Calculated properties

With PET-OMat-S (machine-learned potential), we obtain for Ni4Nb [No. 87] an elastic constant C44 of 105.4 GPa, a VRH Poisson's ratio of 0.346, a polycrystalline longitudinal elastic wave velocity vl of 5.696 km/s, a vt (polycrystal) of 2.765 km/s and a Debye temperature from elastic constants of 402.7 K.
Calculations on BiTiLaO6 [No. 149] with MACE-MPA-0 (machine-learned potential) yield an elastic constant C44 of 45.24 GPa, a VRH Poisson's ratio of 0.344, a polycrystalline longitudinal elastic wave velocity vl of 5.390 km/s, a vt (polycrystal) of 2.630 km/s and a Debye temperature from elastic constants of 359.9 K.
With GFN1-xTB (tight binding), we obtain for Al2Ga3InP6 [No. 156] an elastic constant C44 of 28.62 GPa, a VRH Poisson's ratio of 0.289, a Vickers hardness (empirical model) of 5.243 GPa, a polycrystalline longitudinal elastic wave velocity vl of 5.823 km/s, a vt (polycrystal) of 3.172 km/s and a Debye temperature from elastic constants of 372.6 K.
Calculations on GaMnInF6 [No. 149] with PET-OMat-S (machine-learned potential) yield an elastic constant C44 of 9.78 GPa, a VRH Poisson's ratio of 0.337, a polycrystalline longitudinal elastic wave velocity vl of 3.589 km/s, a vt (polycrystal) of 1.780 km/s and a Debye temperature from elastic constants of 229.8 K.
With MACE-MPA-0+D3(BJ) (machine-learned potential), we obtain for Ca2GeSiN4 [No. 82] an elastic constant C44 of 92.30 GPa, a VRH Poisson's ratio of 0.296, a polycrystalline longitudinal elastic wave velocity vl of 7.399 km/s, a vt (polycrystal) of 3.980 km/s and a Debye temperature from elastic constants of 570.4 K.
With SevenNet-0 (machine-learned potential), we obtain for NiIn2 [P4/mmm] an elastic constant C44 of 12.16 GPa, a VRH Poisson's ratio of 0.399, a polycrystalline longitudinal elastic wave velocity vl of 3.768 km/s, a vt (polycrystal) of 1.548 km/s and a Debye temperature from elastic constants of 192.1 K.
With PET-OMat-S (machine-learned potential), we obtain for HfTiCu [I4mm] an elastic constant C44 of 71.54 GPa, a VRH Poisson's ratio of 0.304, a polycrystalline longitudinal elastic wave velocity vl of 4.433 km/s, a vt (polycrystal) of 2.353 km/s and a Debye temperature from elastic constants of 304.1 K.
With PET-MAD-S 1.6 (machine-learned potential), we obtain for InRhHf4 [No. 123] an elastic constant C44 of 79.16 GPa, a VRH Poisson's ratio of 0.315, a polycrystalline longitudinal elastic wave velocity vl of 3.581 km/s, a vt (polycrystal) of 1.861 km/s and a Debye temperature from elastic constants of 227.1 K.
With HSE06, we obtain for InPdRuAl [No. 216] an elastic constant C44 of 76.17 GPa, a VRH Poisson's ratio of 0.354, a polycrystalline longitudinal elastic wave velocity vl of 5.177 km/s, a vt (polycrystal) of 2.464 km/s and a Debye temperature from elastic constants of 333.2 K.
With SevenNet-l3i5 (machine-learned potential), we obtain for Sc2CdO4 [No. 111] an elastic constant C44 of 30.43 GPa and a VRH Poisson's ratio of 0.354.
Calculations on ZnPb6Te7 [No. 139] with MACE-MPA-0 (machine-learned potential) yield an elastic constant C44 of 8.70 GPa, a VRH Poisson's ratio of 0.257, a polycrystalline longitudinal elastic wave velocity vl of 2.613 km/s, a vt (polycrystal) of 1.495 km/s and a Debye temperature from elastic constants of 152.2 K.
With PBEsol+U, we obtain for HgAu2SiTe4 [No. 121] an elastic constant C44 of 24.21 GPa, a VRH Poisson's ratio of 0.370, a polycrystalline longitudinal elastic wave velocity vl of 3.126 km/s, a vt (polycrystal) of 1.422 km/s and a Debye temperature from elastic constants of 153.2 K.
Calculations on InSnSb [P3m1] with SevenNet-0 (machine-learned potential) yield an elastic constant C44 of 22.74 GPa, a VRH Poisson's ratio of 0.270, a polycrystalline longitudinal elastic wave velocity vl of 2.554 km/s, a vt (polycrystal) of 1.433 km/s and a Debye temperature from elastic constants of 152.1 K.
With MACE-MPA-0 (machine-learned potential), we obtain for BeMgGe2Sb4 [No. 82] an elastic constant C44 of 19.38 GPa, a VRH Poisson's ratio of 0.371, a polycrystalline longitudinal elastic wave velocity vl of 3.882 km/s, a vt (polycrystal) of 1.758 km/s and a Debye temperature from elastic constants of 192.4 K.
Calculations on TaIrAl [P-62m] with SevenNet-0 (machine-learned potential) yield an elastic constant C44 of 46.74 GPa, a VRH Poisson's ratio of 0.415, a polycrystalline longitudinal elastic wave velocity vl of 4.120 km/s, a vt (polycrystal) of 1.570 km/s and a Debye temperature from elastic constants of 211.2 K.
Calculations on AlB2-type NbB2 [No. 191] with PET-OMAD-S (machine-learned potential) yield an elastic constant C44 of 219.6 GPa, a VRH Poisson's ratio of 0.207, a polycrystalline longitudinal elastic wave velocity vl of 8.462 km/s, a vt (polycrystal) of 5.144 km/s and a Debye temperature from elastic constants of 810.2 K. When it is measured, the Debye temperature is 720 K (300 K).
With PET-OMat-S (machine-learned potential), we obtain for ordered Ge0.5Si0.5S2 [No. 82] an elastic constant C44 of 23.37 GPa, a VRH Poisson's ratio of 0.205, a polycrystalline longitudinal elastic wave velocity vl of 4.048 km/s, a vt (polycrystal) of 2.466 km/s and a Debye temperature from elastic constants of 279.5 K.
With PET-MAD-S 1.6 (machine-learned potential), we obtain for TiHfP [No. 189] an elastic constant C44 of 89.91 GPa, a VRH Poisson's ratio of 0.276, a polycrystalline longitudinal elastic wave velocity vl of 5.197 km/s, a vt (polycrystal) of 2.890 km/s and a Debye temperature from elastic constants of 379.9 K.
Calculations on Cu6AlRh [No. 123] with PBEsol yield an elastic constant C44 of 110.6 GPa, a VRH Poisson's ratio of 0.347, a polycrystalline longitudinal elastic wave velocity vl of 5.323 km/s, a vt (polycrystal) of 2.577 km/s and a Debye temperature from elastic constants of 376.9 K.
Calculations on ZnHg2MgTe4 [No. 121] with PBEsol yield an elastic constant C44 of 21.25 GPa, a maximum zone-centre phonon frequency ω_max of the modelled cell of 243.1 cm^-1, a VRH Poisson's ratio of 0.340, a polycrystalline longitudinal elastic wave velocity vl of 3.115 km/s, a vt (polycrystal) of 1.534 km/s and a Debye temperature from elastic constants of 160.8 K.
With PET-OMat-S (machine-learned potential), we obtain for In3BSbAs3 [R3m] an elastic constant C44 of 25.47 GPa, a VRH Poisson's ratio of 0.276, a Vickers hardness (empirical model) of 4.296 GPa, a polycrystalline longitudinal elastic wave velocity vl of 4.114 km/s, a vt (polycrystal) of 2.288 km/s and a Debye temperature from elastic constants of 253.5 K.
With MACE-MPA-0 (machine-learned potential), we obtain for RuNiZr4 [No. 97] an elastic constant C44 of 29.13 GPa, a VRH Poisson's ratio of 0.383, a polycrystalline longitudinal elastic wave velocity vl of 4.688 km/s, a vt (polycrystal) of 2.039 km/s and a Debye temperature from elastic constants of 255.1 K.
With MACE-MPA-0 (machine-learned potential), we obtain for WZrN [No. 157] an elastic constant C44 of 79.46 GPa, a VRH Poisson's ratio of 0.340, a polycrystalline longitudinal elastic wave velocity vl of 4.865 km/s, a vt (polycrystal) of 2.393 km/s and a Debye temperature from elastic constants of 331.5 K.
With SevenNet-0 (machine-learned potential), we obtain for In3NPAs [No. 156] an elastic constant C44 of 12.75 GPa, a VRH Poisson's ratio of 0.361, a Vickers hardness (empirical model) of 2.757 GPa, a polycrystalline longitudinal elastic wave velocity vl of 3.935 km/s, a vt (polycrystal) of 1.833 km/s and a Debye temperature from elastic constants of 214.1 K.